Simulation summary

## hydroxylated anatase TiO2(001) at a terminal OH coverage of 4.7 nm⁻², Xe atom (bonded to 2 F) of intact adsorbed XeF2, adsorbate coverage of 0.78 per nm²
r2SCAN+rVV10 results
remark: the real surface's full reconstruction is left out; at best metastable, as a reacted form is lower
min. Xe-F bond distance: 2.01 Å
longest Xe-F bond distance: 2.02 Å
vertical distance above the highest heavy atom of the adsorbate-free surface: 1.5 Å